Computed values

| crystal | space group | system | theory | result |
|---|---|---|---|---|
| bismuth(III) selenide | No. 62 | -1% (100) biaxial strain | PBE+D3(BJ) | longest Bi–neighbour distance in the first coordination sphere 3.366 Å; out-of-plane strain ε⊥ for the (100) orientation 0.987 % |
| Mg3AsBi | Cmme | at 1 GPa | GGA-PBE | longest Bi–neighbour distance in the first coordination sphere 3.074 Å; volume change -2.663 % |
| BiSbAs2O10 | P-1 | - | GGA-PBE | longest Bi–neighbour distance in the first coordination sphere 2.185 Å |
| Bi4Sb2Te9 | No. 12 | +1.5% (001) biaxial strain | PBE+D3(BJ) | longest Bi–neighbour distance in the first coordination sphere 3.257 Å; out-of-plane strain ε⊥ for the (001) orientation -1.662 % |
| bismuth-IV | - | +0.5% (100) biaxial strain | GGA-PBEsol | longest Bi–neighbour distance in the first coordination sphere 3.687 Å; out-of-plane strain ε⊥ for the (100) orientation -0.608 % |
| BaBiSr | No. 44 | -3.6% (100) biaxial strain | GGA-PBE | longest Bi–neighbour distance in the first coordination sphere 3.778 Å; out-of-plane strain ε⊥ for the (100) orientation 2.034 % |
| Au2BiSbS4 | Cc | +0.5% uniaxial strain along [001] | GGA-PBE | longest Bi–neighbour distance in the first coordination sphere 2.908 Å; average transverse strain -0.124 % |
| Bi2S3Sb2Te3 | No. 8 | +1.5% [010] uniaxial strain | PBE+D3(BJ) | longest Bi–neighbour distance in the first coordination sphere 3.213 Å; average transverse strain -0.501 % |